rev-vdW-DF2 predicts that an ordered monolayer of the sulfonic acid C6H6O3S (R-SO3H → RSO3* + ½ H2, R = phenyl) on bare Al(111) substrate (remark: this kind of calculation missed its lab check) has an energetically most favorable coverage on a per-molecule basis (out of 3.63, 4.15 and 4.84) of 4.15 molecules/nm². HSE06//r2SCAN+rVV10 predicts that a single Ge adatom on Ge(100)-(2×1), with one H on each dimer atom (remark: the same calculation in r2SCAN+rVV10 missed its lab check on barriers) has a hopping barrier along the easiest diffusion direction of 1.109 eV and an activation energy for adatom hopping in the second easiest direction of 1.472 eV. DD-PBE0 on HSE06 geometries predicts that a pair made of a calcium dopant on a gallium site and a vacant nitrogen site (Ca<sub>Ga</sub>–Va<sub>N</sub>) in wurtzite gallium nitride (charge +1, spin 1/2, about Cs symmetry, nucleus: Ga with 4 N at 1.93 to 2.03 Å, 6.27 Å from the atom with the most spin) has an e²qQ/h for ⁶⁹Ga of 20.0 MHz and a N↑ − N↓ in the atom's Voronoi cell of 0.003 electrons. LDA on r2SCAN+rVV10 geometries predicts that a shorted FeCAP made of (001)-oriented Pca21 Hf<sub>0.5</sub>Zr<sub>0.5</sub>O<sub>2</sub> and (111)-oriented, titanium-terminated TiN electrodes (8 cation planes thick, ordered alloy, rock-salt TiN strained to fit the film, abrupt single-domain model, polarization counted from cubic fluorite, with Ta in place of all the outermost cations and 1/2 O added for each outermost cation at its top interface, at the bottom electrode) (remark: the same calculation in r2SCAN+rVV10 missed its lab check; includes any change in the interface's bonding) has an electron barrier change ΔΦ<sub>n</sub> upon polarization switching (away from the electrode minus toward it) of 0.46 eV.